Calculated properties

Formula; Symmetry; Functional; Shear modulus [GPa]; Young's modulus [GPa]; Poisson ratio; Density [g/cm³]; Hydrostatic bulk modulus [GPa]; Universal anisotropy index; expt.
Ba-Ag-Al compound BaAg₃Al; Cmcm; r²SCAN; 16.7; 45.4; 0.36; 7.03; 52.3; 1.4; -
Pd-Au-In compound PdAuIn₄; P4/mmm; r²SCAN; 27.1; 73.2; 0.35; 9.32; 81.3; 0.06; -
Y4PdPt3; Pm; r²SCAN; 33.7; 91.2; 0.36; 9.84; 103; 0.51; -
Ta₂Se₈I; I422; r2SCAN+rVV10; 11.0; 29.2; 0.33; 6.36; 26.3; 12; -
Cu₃GeSe₂S₂; C2; r²SCAN; 29.7; 79.3; 0.33; 5.18; 78.9; 0.93; -
La₂MgS₄ (lanthanum magnesium sulfide); Pnma; r2SCAN+rVV10; 18.5; 50.2; 0.35; 3.64; 55.4; 0.27; -
Si₂Te; Cmcm; r2SCAN+rVV10; 21.5; 54.3; 0.26; 3.93; 32.8; 4.3; -
Sc₃(SeO₃)₄F; P6₃; r²SCAN; 34.8; 86.6; 0.24; 4.01; 56.2; 0.22; -
La8RuAg2C; P-1; r²SCAN; 14.3; 38.0; 0.33; 6.46; 36.0; 0.37; -
Er(IO₃)₃; P2₁/c; r²SCAN; 22.7; 50.8; 0.12; 5.82; 19.4; 1.5; Er(IO3)3 (phase not stated): density 5.95 g/cm³ (calculated X-ray density)
U₃F₁₂·H₂O; Cm; r2SCAN+U; 40.0; 103; 0.29; 6.63; 81.1; 0.57; -
Zr₂V₄Ga₃N₃ (zirconium vanadium gallium nitride); C2/c; r²SCAN; 114; 273; 0.20; 6.90; 151; 0.01; -
Sc2MgCu2; P4/mbm; r²SCAN; 21.7; 59.6; 0.37; 4.40; 79.0; 0.24; -
double perovskite Sr₂LuIrO₆; -; r²SCAN; 66.0; 174; 0.32; 7.92; 158; 0.25; -
Mg-Cu-Au compound Mg₄CuAu₃; R3̄m; r²SCAN; 32.0; 85.5; 0.34; 9.20; 88.0; 3.8; -
Tb-Ni-In compound Tb₅Ni₂In₄; Pbam; r²SCAN; 38.4; 97.8; 0.27; 8.87; 71.6; 0.48; -
Ba-Au-Ga compound BaAuGa₃; I4mm; r²SCAN; 31.7; 81.3; 0.28; 7.98; 62.2; 0.31; -
anti-Ruddlesden-Popper Sr4Sb2O; I4/mmm; r2SCAN+rVV10; 30.7; 75.2; 0.22; 4.79; 45.0; 0.16; -
BaFe₂Nb₂(PO₄)₆; R3; r2SCAN+U; 50.2; 117; 0.17; 3.49; 54.7; 0.72; -
Nd3CuSnS7; P63; r²SCAN; 25.2; 65.8; 0.31; 5.08; 52.4; 2.7; density 5.267 g/cm³ (hexagonal, calculated from X-ray cell)
Hf₂Mn₁₂P₇ (hafnium manganese phosphide); P6̄; r²SCAN; 89.5; 208; 0.16; 7.59; 103; 0.20; -
Cu₂MgSe₂ (copper magnesium selenide); R3̄m; r²SCAN; 31.3; 82.5; 0.32; 5.71; 74.8; 1.1; -
NaBO₂; R3̄c; r²SCAN; 22.8; 59.9; 0.31; 2.54; 49.2; 0.92; density 2464 kg/m³ (298 K)
YPd₂Ge₂ (yttrium palladium germanide); I4/mmm; r²SCAN; 39.9; 108; 0.35; 8.16; 122; 0.36; -
BaZn₂Si₂O₇; Cmcm; r²SCAN; 29.8; 81.1; 0.36; 4.31; 90.4; 1.2; -
Mg-Zr-Rh-Al compound MgZrRhAl; F4̄3m; r²SCAN; 60.3; 157; 0.30; 6.13; 133; 1.4; -
Mg8ZnGa2; C2/m; r²SCAN; 20.3; 53.1; 0.31; 2.98; 46.1; 1.1; -
Rb₆OBr₄; R3̄c; r2SCAN+rVV10; 9.0; 22.5; 0.25; 3.58; 14.8; 0.26; -
SrTi₄(AsO₄)₆; R3̄; r²SCAN; 44.1; 106; 0.20; 3.75; 56.2; 0.44; -
Y2GaSi3; Imm2; r²SCAN; 39.7; 104; 0.31; 4.71; 87.6; 0.28; -
NaAc(CO₃)₂; Pmc2₁; r²SCAN; 31.2; 81.4; 0.31; 4.82; 69.4; 0.65; -
Zr4TaN4; I4/m; r²SCAN; 143; 359; 0.25; 8.58; 244; 0.16; -